| Compound | Space group | Case | Theory | Result | measured |
|---|---|---|---|---|---|
| Mn1 Se1 | P63/mmc, No. 194 | - | GGA-PBEsol | unit-cell edge length a 3.680 Å; lattice parameter c 6.046 Å; density 6.272 g/cm³; average nearest-neighbor distance 2.607 Å | a = 3.87, c = 6.3 Å (NiAs type, powder, 4.2 K, neutron diffraction); Mn1 Se1 (Fm-3m): density = 5.45 g/cm³ |
| Hg1 Pb2 Sn1 Te4 | P4/mmm, No. 123 | +4.5% biaxial strain in the (110) plane, other dimensions held | PET-MAD-S 1.6 (machine-learned potential) | ΔE vs. the undeformed cell 34.48 meV per atom; average in-plane normal stress (+ tensile, − compressive) 3.289 GPa | - |
| MnCoNiPb | F-43m | - | SevenNet-l3i5 (machine-learned potential) | enthalpy of formation 0.1 eV per atom | - |
| Mo1 Nb1 S2 Se2 | - | isolated sheet | MS2 | calculated band gap Eg 0.0 eV | - |